Computed values

Within Boltzmann equation in r2SCAN+rVV10, monoclinic ordered In0.5Ga0.5Te (Pm, no. 6) is found to have a fractional contribution of intermode tunnelling to κph at T = 300 K from the phonon Boltzmann equation in r2SCAN of 0.52 %, a highest-to-lowest directional ratio of lattice thermal conductivity κl at 300 K obtained by solving the BTE with r2SCAN force constants of 6.92, a minimum over directions of the lattice thermal conductivity κl at 300 K from r2SCAN Boltzmann transport of 1.39 W/m-K, an average relative linewidth ⟨Γ/ω⟩ at 300 K from the r2SCAN phonon Boltzmann equation of 0.90 % and a Tr(κL)/3 at 300 K from DFT (r2SCAN) and the Boltzmann transport equation of 6.55 W/m-K.